Computed values

[HSE06 hybrid DFT] GaAlPSb [P2221]: maximum zone-centre vibrational frequency of the computational cell = 389.6 cm⁻¹
[PET-OMat-S (machine-learned potential)] GeSi2 [I41/amd], [100] axis strained uniaxially by +1%: mean atomic volume = 22 Å3/atom